OH-terminated amorphous InGaZnO4 (6.9 OH nm⁻²), band of the torsion of OH bonded to Ga (one mode per cell) at the reacting site before the step O-H* + Si2Cl6 → O-Si(SiCl3)Cl2* + HCl (SiCl3 = trichlorosilyl), supercell cross-section 1.2 nm²
functional: rev-vdW-DF2
remark: such values missed their lab check in r2SCAN+rVV10; one small patch, and a learned potential made the glass
ω_harm: 299 cm-1

bare molybdenum (110) substrate, band of the C-H stretch of CH bonded to two C and two Mo (the higher in wavenumber of 2 such; one mode per cell) at the reacting site after the step C5H5* → C5H4* + H* (earlier: Cp is adsorbed alone), supercell cross-section 1.1 nm²
functional: DFT-PBEsol
remark: such values missed their lab check in r2SCAN+rVV10; the product may have lower forms
ω_harm: 2758 cm-1

hexagonal gallium nitride, boron–gallium complex (B_Ga–Ga_i), charge 0, Cs symmetry, local vibrational mode: the 2nd highest of 4, mostly of atoms other than the defect's B
functional: DFT-r2SCAN
harmonic vibrational wavenumber: 794 cm-1
ν̃_harm (¹⁴N → ¹⁵N at an N 1.32 Å from the defect B): 776 cm-1

alpha-cristobalite SiO2 (101) surface carrying 4.9 × 10¹⁴ single silanols/cm², band of the bend of OH bonded to Si (mixed with the Si-O stretch of OH bonded to Si; motion of the slab's own bonds; the higher in wavenumber of 2 such; 2 modes per cell) at the reacting site after the step Y-O-H* + HfCl4 → Y-O-HfCl3* + HCl (earlier: YCp3 binds at O-H and loses Cp as CpH, then H2O replaces the grafted group's Cp with OH, releasing CpH (twice)), supercell cross-section 1.6 nm²
functional: DFT-PBEsol
remark: such values missed their lab check in r2SCAN+rVV10; another conformer than in r2SCAN+rVV10; one OH had gained or lost an atom beforehand, which the equation doesn't show; the product may have lower forms
harmonic vibrational frequency (intensity-weighted average): 949 cm-1

bare ruthenium (0001) substrate, band of the antisymmetric C-H stretch of CH3 bonded to C (2 modes per cell) at the reacting site before the step Et* → CH2=CH2* + H* (earlier: Et is adsorbed alone), supercell cross-section 1.0 nm²
functional: DFT-PBEsol
remark: such values missed their lab check in r2SCAN+rVV10
harmonic vibrational frequency (intensity-weighted average): 3012 cm-1

2H-aluminum nitride, boron–boron complex (BAl–BAl), charge +1, C1 symmetry, local vibrational mode: the 2nd highest of 2
functional: RPBE at r²SCAN's lattice
harmonic vibrational wavenumber: 968 cm-1

H-passivated Si(100)-2×1 surface made up of H–Si–Si–H dimers, band of the rock of CH2 bonded to C and N (mixed with the rock of CH3 bonded to C; 6 modes per cell) at the reacting site after the step Si-H* + Hf(NEt2)4 → Si-Hf(NEt2)3* + HNEt2, supercell cross-section 1.2 nm²
functional: rev-vdW-DF2
remark: the product may have lower forms
harmonic vibrational frequency (intensity-weighted average): 770 cm-1

Ir(111), with a quarter layer of O in fcc hollows (2×2), band of the bend of CH bonded to two C and Pt (mixed with the C-C stretch of CH bonded to two C and Pt; the 3rd highest in wavenumber of 6 such; one mode per cell) at the reacting site after the step Pt(MeCp)Me3 → C9H15Pt* + H* (Pt(MeCp)Me3 dissociates at a C-H bond of the ring's methyl), 1.0 nm² cell
functional: rev-vdW-DF2
remark: such values missed their lab check in r2SCAN+rVV10; the product may have lower forms
ω_harm: 1068 cm-1